DFT results

1. ordered Cd0.5Hg0.5S0.25Te0.75 (010) (Cm), 6.7 Å film: HISS conduction band minimum below the vacuum level 3.92 eV